Computed values

Crystal & Case & Functional & Remark & log10[k$_{des}$(product) (s⁻¹)] at 250 °C \\
\hline
amorphous SiO$_{2}$ with 4.1 OH per 100 Å² of surface & reaction O-H* + Al(iBu)3 → O-Al(iBu)2* + isobutane (Al(iBu)3 = triisobutylaluminium), supercell area 1.45 nm², p$_{gas}$ = 10 Pa & transition-state theory on HSE06-D3(BJ)//r2SCAN+rVV10 & not checked against measurements; one patch of a glass that a learned potential made; the reference surface relaxed to a lower form; the slab has a lower form & 12.9 \\